Within RPBE, magnesium on the Sc sublattice at the Σ5 (210)[001] symmetric tilt grain boundary in L1₂-ordered Al<sub>3</sub>Sc (0.89 solutes per nm² of boundary) (remark: not checked against measurements) is found to have an E<sub>seg</sub> (best site, relative to the matching site in bulk Al<sub>3</sub>Sc, negative if bound) of -0.46 eV. Within unimolecular rate theory on r2SCAN-D4//PBE0-D3(BJ), gaseous AlH2(MeCp) (N<sub>2</sub> bath gas at 100 Pa, reactant at 10 Pa) (remark: the same calculation in ωB97M-V missed its lab check on main-group rates) is found to have an upper bound on the total one-step unimolecular decomposition rate constant, as log10(k/s⁻¹), at 100 °C of -12.3, an upper bound on the total one-step unimolecular decomposition rate constant, as log10(k/s⁻¹), at 200 °C of -6.7, an upper bound on the total one-step unimolecular decomposition rate constant, as log10(k/s⁻¹), at 300 °C of -3.3, an upper bound on the total one-step unimolecular decomposition rate constant, as log10(k/s⁻¹), at 400 °C of -0.8 and a minimum possible temperature for the overall single-step unimolecular decomposition rate to reach 0.01 s⁻¹ of 345 °C. The reaction [C2F3O2]* + Ru(tmm)(CO)3 → [C2F3O2]Ru(tmm)(CO)2* + CO (Ru(tmm)(CO)3 = tricarbonyl(trimethylenemethane)ruthenium) at a full inhibitor layer of CF3COOH (bound by CF3COOH + NH2* → C2O2F3* + NH3; 3.4 per nm²), less one molecule per cell, on amorphous Si3N4 with 4.3 NH2 and 4.3 NH per nm² (1.16 nm² cell, gas at 10 Pa) was studied in transition-state theory on rev-vdW-DF2//r2SCAN+rVV10 (remark: not checked against measurements; an unconfirmed saddle; its edge-sharing tetrahedra may be unusually reactive; one patch of a glass that a learned potential made; the slab has a lower form; with estimated vibrations), where its log10 k<sub>fwd</sub> (k<sub>fwd</sub> in s⁻¹, adsorbed reactant) at 250 °C equals -4.2. an adlayer of RuCp on Ru(10-15) (slab cell with a surface area of 1.69 nm²) was studied in r2SCAN+rVV10//rev-vdW-DF2 (remark: not checked against measurements), where its integral formation energy per adsorbate at 0.6 nm⁻², Ru(s)/CH<sub>4</sub>(g)/H<sub>2</sub>(g) references equals 4.30 eV, its integral formation energy per adsorbate at 1.2 nm⁻², Ru(s)/CH<sub>4</sub>(g)/H<sub>2</sub>(g) references equals 4.36 eV, its integral formation energy per adsorbate at 1.8 nm⁻², Ru(s)/CH<sub>4</sub>(g)/H<sub>2</sub>(g) references equals 4.48 eV, its integral formation energy per adsorbate at 2.4 nm⁻², Ru(s)/CH<sub>4</sub>(g)/H<sub>2</sub>(g) references equals 4.56 eV, its integral formation energy per adsorbate at 3.0 nm⁻², Ru(s)/CH<sub>4</sub>(g)/H<sub>2</sub>(g) references equals 4.82 eV and its integral formation energy per adsorbate at 3.5 nm⁻², Ru(s)/CH<sub>4</sub>(g)/H<sub>2</sub>(g) references equals 5.00 eV. B on Si's site next to interstitial Cu in α-quartz SiO2 [P3221] (charge +1, spin 1/2, about C1 symmetry, nucleus: Si with 4 O at 1.60 to 1.66 Å, 3.4 Å from the atom with the most spin) was studied in r2SCAN on HSE06 geometries, where its Voronoi spin population of the atom equals 0.003 electrons. a 5-monolayer-thick WSe<sub>2</sub> film stacked AbA/BcB/AbA/BcB/AbA (stacking listed bottom to top, anions in uppercase) was studied in DFT-LDA (remark: not checked against measurements), where its energy of the valence band top measured from the vacuum level above equals -5.027 eV and its CBM vs. vacuum (top surface) equals -4.045 eV. Within B3LYP-D4/C-PCM, the second saddle point along the reaction path for Hf–O bond rupture by HF in water-solvated Hf(OH)<sub>3</sub>-OHf(OH)<sub>3</sub> (cluster model for HfO<sub>2</sub>) (3 further explicit waters, etchant at 1 mol/L, a path on which the metal first binds the new group; at this point: Hf-O breaks and H transfer) is found to have a r(Hf–O_leaving) of 3.067 Å and an imaginary frequency magnitude of 74 cm⁻¹. Zr<sub>5</sub>NiSb<sub>3</sub> [P6<sub>3</sub>/mcm, hexagonal] (structure optimized with r2SCAN) was studied in PBEsol + Boltzmann transport with a constant mean free path (remark: the same calculation in r2SCAN missed its lab check; the mean Hall coefficient's sign depends on the scattering that is assumed; so anisotropic that a polycrystal's value can lie far from the mean), where its weak-field ordinary Hall coefficient at 295 K with the magnetic field along the a axis equals 0.628 ×10⁻¹⁰ m³/C, its low-field ordinary Hall coeff. (295 K, B ∥ c, n-type negative) equals 9.36 ×10⁻¹⁰ m³/C and its ordinary ⟨R<sub>H</sub>⟩ (295 K, B → 0, orientation average) equals 3.54 ×10⁻¹⁰ m³/C. A missing gallium atom (V<sub>Ga</sub>) in GaAs (q = 0, S = 3/2, approximately C_3v symmetry) was studied in PBEsol on HSE06 geometries (remark: not a gapped ground state in this method), where its net unpaired spin on all arsenic atoms combined equals 2.48 electrons and its net unpaired spin on all gallium atoms combined equals 0.52 electrons. A B atom (in BCl2; bonded to 2 Cl, and to Ir of the surface) of reacted BCl3 (split into BCl2 (on Ir) and Cl (on Ir)) on clean Ir(111) (surface coverage 0.98 nm⁻²) was studied in r2SCAN on r2SCAN+rVV10 geometries (remark: other products may be lower), where its net Bader charge of the boron atom in the ground state equals 1.40 e, its B Bader charge (core-hole state, incl. hole charge) equals 0.18 e and its Bader electrons gained by the adsorbate upon core-hole creation (overestimates the charge transfer) equals 1.29. Interstitial iron atom at a 30° Shockley partial dislocation in Si [Fd-3m, cubic] (Burgers vector 1/6⟨112⟩, line along ⟨110⟩, glide plane (111), core structure: glide set, with its core atoms paired along the line, one defect per 15.4 Å of line) was studied in r²SCAN (remark: this method missed its lab check; for the charge and state that HSE06 prefers), where its defect–dislocation binding energy for q = +1, positive for attraction equals 0.14 eV and its defect–dislocation binding energy for q = 0, positive for attraction equals 0.27 eV. Within r2SCAN on r2SCAN+rVV10 geometries, a surface O atom (bonded to H and Hf, and to Ga of the adsorbate; accepting an H bond from O; 0.1 Å above the adsorbate-free surface's top heavy atom) beside intact adsorbed GaMe3 on hydroxylated (-111) surface of monoclinic HfO<sub>2</sub> with 2.3 terminal and 2.3 bridging OH groups per nm² (surface coverage 0.76 nm⁻²) is found to have a net Bader charge of the oxygen atom in the ground state of -1.30 e and an O Bader charge (core-hole state, incl. hole charge) of -0.88 e. Within RPBE//rev-vdW-DF2, the reaction Al(N(CH3)2)2(CH3)* → Al(N(CH3)2)2* + CH3* on Al-terminated Al3Ti(110) (remark: this method puts whole depositions too far uphill) is found to have a surface reaction energy ΔE, each adsorbate in its own cell of 0.11 eV. A surface Ni atom (bonded to 5 Si, and to Hf of the adsorbate; 0.2 Å below the adsorbate-free surface's top heavy atom) beside intact adsorbed HfCl4 on bare Pnma-NiSi(010) (shortest cell edge along b) (surface coverage 0.89 nm⁻²) was studied in PBEsol ΔSCF on r2SCAN+rVV10 geometries (remark: its lab check passed, but had no case like this; the thin slab distorts; the surface is metastable, as it has a lower form), where its XPS chemical shift of Ni 2p3/2 from the substrate component equals 0.10 eV. An O atom (bonded to 2 In and 2 Zn; to 2 In and 1 Zn without the defect; 2.89 Å from the defect) at an O vacancy (charge +2; the missing O was bonded to 2 In and 2 Zn; nearest metals Zn at 2.0 Å, In at 2.4 Å, In at 2.4 Å, Zn at 3.0 Å and Ga at 3.4 Å) in amorphous 1:1:2 indium-gallium-zinc oxide was studied in r²SCAN (remark: such values missed their lab check; a learned potential made the glass; includes a lasting rearrangement of the glass), where its ¹⁷O NMR quadrupolar coupling parameter C_Q equals -2.22 MHz and its asymmetry η<sub>Q</sub> of the quadrupole coupling tensor equals 0.35. An O atom (bonded to 2 In and 2 Zn; 3.83 Å from the defect) at interstitial H (charge -1; as a hydroxyl; nearest metals Zn at 2.7 Å, In at 2.8 Å, Ga at 2.8 Å, In at 3.0 Å and Zn at 3.1 Å) in low-density non-crystalline InGaZnO<sub>4</sub> (mass density 5.24 g/cm³) was studied in r²SCAN (remark: such values missed their lab check; a learned potential made the glass; metals trap two of the electrons, and in HSE06 such forms are almost never as stable as charge +1; includes a lasting rearrangement of the glass), where its ¹⁷O NMR quadrupolar coupling parameter C_Q equals -2.29 MHz and its asymmetry η<sub>Q</sub> of the quadrupole coupling tensor equals 0.26.